DFT results

Crystal  Space group  Case  Functional  Remark  Result  experimental value
Pb3Sn2Se2Te3  Imm2  -  DFT (PBEsol)  without LO-TO splitting  highest zone-center phonon 135 cm⁻¹  -
MgO  F-43m  (110) surface, 6.5 Å film  r2SCAN+D4  -  ionization energy 5.83 eV  MgO (Fm-3m): ionisation energy = 9.1 eV (UPS)
Fe2PBr  P4mm  nanosheet, 4 layers  DFT-LDA  -  magnetic moment 1.12 μB per atom  -
MgMnMo2N4  P-3m1  (11-20) surface, 5.7 Å film  r2SCAN meta-GGA  -  work function 4.14 eV  -
Y2ZnS4  Fd-3m  neutral sulfur vacancy (V_S), 28-atom cell, from the pure elements  DFT-LDA  doubtful: it includes the strain energy of another functional's geometry  formation energy 4.23 eV  -
Pd5Ni  P-3m1  (10-10) surface, 9.6 Å film  r2SCAN meta-GGA  -  density of states within about 0.2 eV of the Fermi level 1.046 states/eV per atom; spin polarisation near the Fermi level -59.28 %; largest spin moment on one atom 1.235 μB  -
(001)-oriented orthorhombic nickel monosilicide surface  Pnma  11.3 Å film  r2SCAN+rVV10  doubtful: it includes the strain energy of another functional's geometry  surface energy 2.33 J/m²  -
Ag2CuAl2  Immm  -  DFT-LDA  -  density of states within about 0.2 eV of the Fermi level 0.294 states/eV per atom  -